Q: What does PET-OMat-S (machine-learned potential) give for Ca₂InGaN₂ (#99) (at a pressure of 9 GPa)?
A: The frequency of the lowest Γ-point optical mode (negative values denote imaginary frequencies) is 119.4 cm⁻¹.

Q: What does HSE06 give for TiCrNiAl (#216) (uniaxially strained by +1.2% along [001])?
A: The frequency of the lowest Γ-point optical mode (negative values denote imaginary frequencies) is 142.9 cm⁻¹.

Q: What does r2SCAN give for HfTi₂N₂ (#71) (at a pressure of 2.5 GPa)?
A: The frequency of the lowest Γ-point optical mode (negative values denote imaginary frequencies) is 154.7 cm⁻¹.

Q: What does PBEsol+D3(BJ) give for stannite-type CuZn₂InS₄?
A: The frequency of the lowest Γ-point optical mode (negative values denote imaginary frequencies) is 65.32 cm⁻¹.

Task: estimate the PBEsol result for Hf₂PtPd (#38).
Answer: frequency of the lowest Γ-point optical mode (negative values denote imaginary frequencies) 89.54 cm⁻¹

Q: What does PBEsol give for LiFe₂IO₆ (#146) (in the unit cell of LiNi₂IO₆)?
A: The frequency of the lowest Γ-point optical mode (negative values denote imaginary frequencies) is 132.1 cm⁻¹.

Task: estimate the PBEsol result for YV₂Sn₂ (#139).
Answer: frequency of the lowest Γ-point optical mode (negative values denote imaginary frequencies) 64.37 cm⁻¹

Task: estimate the HSE12s result for MgScInSi (Pmmm).
Answer: frequency of the lowest Γ-point optical mode (negative values denote imaginary frequencies) 125.0 cm⁻¹